DFT results

| Crystal | Space group | Theory | Result |
|---|---|---|---|
| B2 Ba1 O7 Sc2 | R32, No. 155 | r2SCAN | n(Ba 5p) per atom summed over filled states 5.9; barium 5p band centre (filled states only, valence band top at zero) -10.49 eV; n(Sc 3d) per atom summed over filled states 1.2; scandium 3d band centre (filled states only, valence band top at zero) -2.11 eV; n(B 2p) per atom summed over filled states 1.0; boron 2p band centre (filled states only, valence band top at zero) -4.05 eV |
| Ir1 Pd2 S2 | Ibam, No. 72 | r2SCAN | n(Ir 5d) per atom summed over filled states 7.7; normalized first moment of the occupied Ir 5d projected density of states about EF -4.20 eV; n(Pd 4d) per atom summed over filled states 9.2; normalized first moment of the occupied Pd 4d projected density of states about EF -3.03 eV; n(S 3p) per atom summed over filled states 4.3; normalized first moment of the occupied S 3p projected density of states about EF -5.86 eV |